Calculated properties

We ran r²SCAN on a neutral Ba vacancy (V_Ba) in Ba₃NaSbO₆ [R3̄c] (simulation box of 44 atoms) and found that its mean outward NN displacement Δr around the defect is 0.138 Å and its max. displacement of host atoms is 0.209 Å.
We ran r²SCAN on a neutral Hf vacancy (site 2 of 3) in Hf5Ga6 [Cmmm] (44-atom cell) and found that its mean outward NN displacement Δr around the defect is -0.105 Å and its max. displacement of host atoms is 0.135 Å.
We ran r²SCAN on neutral antisite Fe on the Mn sublattice (Fe_Mn) (next to 4 Fe and 8 Mn) in Fe₂Mn₅Cr [I4/mmm] (simulation box of 32 atoms) (remark: doubtful: the cell may not be fully relaxed) and found that its mean outward NN displacement Δr around the defect is -0.019 Å and its max. displacement of host atoms is 0.047 Å.
When a neutral As vacancy (V_As) (site 3 of 5) in AlGa₅PAs₅ [Cm] (simulation box of 36 atoms) is calculated with r²SCAN, the mean outward NN displacement Δr around the defect is -0.229 Å and the max. displacement of host atoms is 0.749 Å.
When a neutral Ir-on-Ni antisite in Y2IrNi [P4/mmm] (32-atom cell) is calculated with r²SCAN, the mean outward NN displacement Δr around the defect is 0.003 Å and the max. displacement of host atoms is 0.013 Å.
We ran r²SCAN on a neutral Sb vacancy (V_Sb) in SnMnSb₂O₈ [Cmmm] (simulation box of 24 atoms) (remark: not the ground state) and found that its mean outward NN displacement Δr around the defect is 0.218 Å and its max. displacement of host atoms is 0.328 Å.
When a neutral Se vacancy (V_Se) (4-fold site) in Np₂Se₅ [P4₂/nmc] (simulation box of 28 atoms) is calculated with PBEsol, the mean outward NN displacement Δr around the defect is 0.134 Å and the max. displacement of host atoms is 0.135 Å.
When neutral antisite Sb on the Al sublattice (Sb_Al) in AlPt₂Hf₂Sb [Fdd2] (simulation box of 24 atoms) is calculated with r²SCAN, the mean outward NN displacement Δr around the defect is 0.076 Å and the max. displacement of host atoms is 0.078 Å.
When a neutral Cr vacancy (V_Cr) in cuprous chromite [Cmcm] (simulation box of 32 atoms) is calculated with PBEsol, the mean outward NN displacement Δr around the defect is 0.124 Å and the max. displacement of host atoms is 0.184 Å.
We ran r²SCAN on a neutral Al vacancy (V_Al) (next to 2 Al, 4 B and 8 Ru) in Al₃Ru₄B₂ [P4/mmm] (simulation box of 36 atoms) and found that its mean outward NN displacement Δr around the defect is -0.036 Å and its max. displacement of host atoms is 0.098 Å.
When a neutral Ir vacancy (V_Ir) (site 2 of 2) in Ir₆WNb [P6̄m2] (simulation box of 24 atoms) is calculated with r²SCAN, the mean outward NN displacement Δr around the defect is -0.024 Å and the max. displacement of host atoms is 0.076 Å.
When a neutral P vacancy (site 5 of 6) in In3GaAl2P6 [Cm] (36-atom cell) is calculated with r²SCAN, the mean outward NN displacement Δr around the defect is -0.145 Å and the max. displacement of host atoms is 0.681 Å.
When a neutral B vacancy (V_B) in ytterbium borate [R3̄c] (simulation box of 40 atoms) is calculated with r²SCAN, the mean outward NN displacement Δr around the defect is 0.053 Å and the max. displacement of host atoms is 0.534 Å.
When a neutral N vacancy (V_N) (site 2 of 6) in Al₅GaN₆ [P3m1] (simulation box of 48 atoms) is calculated with r²SCAN, the mean outward NN displacement Δr around the defect is -0.040 Å and the max. displacement of host atoms is 0.091 Å.
When neutral antisite Se on the Hg sublattice (Se_Hg) (site 2 of 3) in Hg₃Cd₃SeTe₅ [Pmm2] (simulation box of 24 atoms) is calculated with PBEsol, the mean outward NN displacement Δr around the defect is 0.002 Å and the max. displacement of host atoms is 0.517 Å.
We ran PBEsol on a neutral O vacancy (next to 1 Li and 1 Ru) in LiBa4Ru3O12 [Im-3m] (40-atom cell) (remark: not the ground state; doubtful) and found that its mean outward NN displacement Δr around the defect is 0.132 Å and its max. displacement of host atoms is 0.142 Å.
We ran r²SCAN on a neutral C vacancy (V_C) (next to 3 Si and 1 Sn) in SnSi₆C₂Ge₅ [P1] (simulation box of 28 atoms) and found that its mean outward NN displacement Δr around the defect is -0.123 Å and its max. displacement of host atoms is 1.388 Å.
We ran rVV10 on a neutral Ta vacancy (V_Ta) (site 3 of 3) in MoTa₃S₇Se [R3m] (simulation box of 36 atoms) and found that its mean outward NN displacement Δr around the defect is 0.008 Å and its max. displacement of host atoms is 0.066 Å.
When a neutral Pt vacancy (site 2 of 2) in K3Pt2O4 [Cmcm] (36-atom cell) is calculated with r²SCAN, the mean outward NN displacement Δr around the defect is 0.327 Å and the max. displacement of host atoms is 0.355 Å.
When neutral antisite Au on the Pt sublattice (Au_Pt) (site 2 of 3) in AuPt₅Mg₂ [Pbam] (simulation box of 32 atoms) is calculated with r²SCAN, the mean outward NN displacement Δr around the defect is 0.020 Å and the max. displacement of host atoms is 0.035 Å.
We ran r²SCAN on a neutral W-on-Mo antisite (next to 12 Al) in WMo3Cu2Al10 [Cmmm] (32-atom cell) and found that its mean outward NN displacement Δr around the defect is 0.000 Å and its max. displacement of host atoms is 0.007 Å.
When neutral antisite Sc on the Bi sublattice (Sc_Bi) in BiSnSc₄N₂ [P6̄m2] (simulation box of 32 atoms) is calculated with r²SCAN, the mean outward NN displacement Δr around the defect is 0.010 Å and the max. displacement of host atoms is 0.085 Å.
When a neutral Al vacancy (V_Al) (site 5 of 6) in Al₈P₇As [Amm2] (simulation box of 32 atoms) is calculated with r²SCAN (remark: doubtful: the cell, or its vacuum, may be too small for this result), the mean outward NN displacement Δr around the defect is 0.397 Å and the max. displacement of host atoms is 0.847 Å.
We ran r²SCAN on a neutral As vacancy (V_As) (site 1 of 3) in Cu₃AgBa₂As₄ [P4̄m2] (simulation box of 30 atoms) and found that its mean outward NN displacement Δr around the defect is 0.176 Å and its max. displacement of host atoms is 0.184 Å.